## film of Pm-3m Na3OCl (110) on Fd-3m Ge (110), lattice match 2
r²SCAN+rVV10 with HSE06 band edges results
valence band offset ΔEv (positive if lower in Ge): -2.65 eV
conduction band offset ΔEc (positive if lower in Ge): 0.343 eV

## film of Pm-3m LaAlO3 (110) on F-43m CdS (110)
r²SCAN+rVV10 with HSE06 band edges results
valence band offset ΔEv (positive if lower in CdS): -1.31 eV
conduction band offset ΔEc (positive if lower in CdS): 1.45 eV

## R-3m LaCuO2(01-12) on I41/a CaZnF4(101)
r²SCAN+rVV10 with HSE06 band edges results
valence band offset ΔEv (positive if lower in CaZnF4): 4.22 eV
conduction band offset ΔEc (positive if lower in CaZnF4): 0.212 eV

## film of P6_3/mmc LaSeF (0001) on P6_3/mmc GaS (0001)
r²SCAN+rVV10 with HSE06 band edges results
valence band offset ΔEv (positive if lower in GaS): 1.54 eV
conduction band offset ΔEc (positive if lower in GaS): 1.71 eV

## film of Pa-3 MgSe2 (100) on Fm-3m CaTe (100)
r²SCAN+rVV10 with HSE06 band edges results
valence band offset ΔEv (positive if lower in CaTe): -0.372 eV
conduction band offset ΔEc (positive if lower in CaTe): 0.270 eV

## film of Fd-3m MgAl2O4 (110) on Fm-3m GeTe (110), lattice match 2
r²SCAN+rVV10 with HSE06 band edges results
valence band offset ΔEv (positive if lower in GeTe): -3.90 eV
conduction band offset ΔEc (positive if lower in GeTe): 3.09 eV

## film of P4_2/mnm MgF2 (100) on P-3m1 PtS2 (0001)
r²SCAN+rVV10 with HSE06 band edges results
valence band offset ΔEv (positive if lower in PtS2): -5.24 eV
conduction band offset ΔEc (positive if lower in PtS2): 3.20 eV

## film of Fm-3m Ar (111) on Fm-3m PbSe (100)
r²SCAN+rVV10 with HSE06 band edges results
valence band offset ΔEv (positive if lower in PbSe): -6.49 eV
conduction band offset ΔEc (positive if lower in PbSe): 3.61 eV